Computed values

We ran DD-PBE0 on HSE06 geometries on a substitutional Co impurity at the Si site (Co_Si) in 4H-SiC (4H polytype, charge -1, spin 2, on the hexagonal site of Si, about Cs symmetry, nucleus: C with 4 Si at 1.88 to 1.89 Å, 4.77 Å from the atom with the most spin, mean of 2 alike) (remark: the ground state is unsure) and found that its isotropic ¹³C hyperfine coupling constant is 2.47 MHz, its b(¹³C) (where A∥ = a + 2b) is 0.52 MHz and its ∫(ρ↑ − ρ↓) dV over the atom's Voronoi cell is 0.015 electrons.